Computed values

formula & system & functional & remark & highest occupied level of the slab's upper half (relative to vacuum) [eV] & lowest unoccupied level of the slab's upper half (relative to vacuum) [eV] \\
\hline
F-substituted, OH-terminated amorphous InGaZnO$_{4}$ (rearranged, 5.2 OH nm⁻² replaced) & 1.16 nm² slab cell & HSE06//r²SCAN+rVV10 & one patch of a glass that a learned potential made & -8.83 & -5.34 \\
Si(110), each top Si atom capped by one H, after adsorption of 3.2 HF nm⁻² & 1.25 nm² slab cell & r²SCAN+rVV10 & a rebuilt layer, which a real surface needn't reach; this method missed its lab check on level shifts & -5.26 & -3.94 \\
restructured bare (001) surface of monoclinic HfO$_{2}$ following uptake of 11.4 HCl per nm² & 1.05 nm² slab cell & r²SCAN+rVV10 & a rebuilt layer, which a real surface needn't reach & -8.25 & -3.61 \\
initially bare MgO(100), after replacing 0.7 O per nm² by 2 F each & 1.41 nm² cell & HSE06//r²SCAN+rVV10 & - & -6.53 & -1.16 \\
initially bare a-Al$_{2}$O$_{3}$ with 14.4 HCl adsorbed per nm² & 1.11 nm² slab cell & HSE06//r²SCAN+rVV10 & a rebuilt layer, which a real surface needn't reach; one patch of a glass that a learned potential made & -8.57 & -2.98 \\
AlN(10-10), with one OH on each top Al and one H on each top N, after adsorbing 4.3 HCl per nm² & 0.93 nm² slab cell & r²SCAN+rVV10 & a rebuilt layer, which a real surface needn't reach; the starting surface has a lower form & -7.60 & -2.94 \\
surface-hydroxylated bixbyite In$_{2}$O$_{3}$(111) (3.4 × 10¹⁴ bridging OH/cm²) after HCl uptake of 1.1 × 10¹⁴ cm⁻² & 1.78 nm² slab cell & HSE06//r²SCAN+rVV10 & a rebuilt layer, which a real surface needn't reach & -7.22 & -4.36 \\
a rearranged form of fluorinated wurtzite ZnO(10-10), with F, after adsorbing 3.0 HF per nm² & 1.34 nm² cell & r²SCAN+rVV10 & a rebuilt layer, which a real surface needn't reach & -7.17 & -5.23 \\
β-Si$_{3}$N$_{4}$(0001) with surface densities of 6.0 nm⁻² OH and 6.0 nm⁻² NH, following replacement of 4.0 nm⁻² OH with F & 1.50 nm² slab cell & r²SCAN+rVV10 & the starting surface has a lower form & -6.41 & -1.07 \\
rearranged form of amorphous SiO2 with OH & 1.45 nm² slab cell & r²SCAN+rVV10 & one patch of a glass that a learned potential made & -8.07 & -1.61 \\
initially clean rutile TiO$_{2}$(110) with 3.5 O atoms per nm² each replaced by 2 Cl atoms & 1.15 nm² slab cell & r²SCAN+rVV10 & sensitive to the slab's thickness & -8.12 & -6.11 \\
GaN(0001) surface with 3/4 ML OH and 1/4 ML H$_{2}$O atop Ga, after substitution of F for 5.7 OH per nm² & 1.05 nm² slab cell & r²SCAN+rVV10 & the polar slab has an unscreened field; the starting surface has a lower form & -7.60 & -4.09 \\
rearranged form of fluorinated β-Ga2O3(010), with terminal F and bridging F, after replacing 0.7 O per nm² by 2 F each & 1.37 nm² slab cell & r²SCAN+rVV10 & - & -9.45 & -6.07 \\
hydroxylated (0001) face of hexagonal-phase La$_{2}$O$_{3}$ in a rearranged configuration with OH, after adsorbing 6.7 molecules of HF per square nanometer & 1.20 nm² slab cell & HSE06//r²SCAN+rVV10 & a rebuilt layer, which a real surface needn't reach & -6.44 & -1.14 \\
Si0.5Ge0.5(100), with OH on each dimer's Si and H on its Ge, on alternate sides of the row, after replacing 1.6 OH per nm² by Cl & 1.23 nm² slab cell & HSE06//r²SCAN+rVV10 & one random arrangement of the alloy; r2SCAN+rVV10 missed its lab check on level shifts & -5.36 & -3.62 \\